{"compound": "amorphous HfO₂ film on amorphous SiO₂", "system": "interstitial H (charge -1; 2.9 Å into the amorphous HfO2 from the interface; nearest its centre are H at 0.0 Å, Hf at 1.9 Å and Hf at 2.1 Å) in a stack", "method": "PBEsol on HSE06 geometries", "remark": "atoms' shifts narrowly missed their lab check; one small model of the interface; includes a wider rearrangement of the stack", "initial-state Hf 4f binding energy shift due to the defect, for a single atom 1.9 Å from the defect centre [eV]": -0.32, "initial-state Hf 4f binding energy shift due to the defect, for a single atom 2.1 Å from the defect centre [eV]": -0.21, "initial-state O 1s binding energy shift due to the defect, for a single atom 2.1 Å from the defect centre [eV]": -0.41, "initial-state O 1s binding energy shift due to the defect, for a single atom 2.2 Å from the defect centre [eV]": -0.29, "initial-state O 1s binding energy shift due to the defect, for a single atom 2.3 Å from the defect centre [eV]": -0.54, "initial-state Hf 4f binding energy shift due to the defect, for a single atom 2.4 Å from the defect centre [eV]": -0.04}